Simulation summary

Task: estimate the r²SCAN+rVV10 on rescaled r²SCAN geometries result for interstitial B (B_i) diffusion in divanadium nitride (space group P-31m, #162) (remark: not checked against measurements; the lowest interstitial has a host atom off its site, which may take a high barrier to reach; in the undisturbed crystal it would dissolve less, bind to vacancies more strongly and perhaps move faster).
Answer: migration barrier for diffusion in three dimensions (without zero-point energy) 2.71 eV and migration barrier for diffusion in three dimensions (with zero-point energy from r2SCAN) 2.70 eV

Q: What does RPBE on rescaled r²SCAN geometries give for interstitial Cl (Cl_i) diffusion in gold (space group Fm-3m, #225) (remark: not checked against measurements; the small cell strains the interstitial, raising its energy; the small cell strains the saddle, raising its energy; the barrier differs much at the rougher settings that chose the path)?
A: The migration barrier for diffusion in three dimensions (without zero-point energy) is 0.34 eV and the migration barrier for diffusion in three dimensions (with zero-point energy from r2SCAN) is 0.32 eV.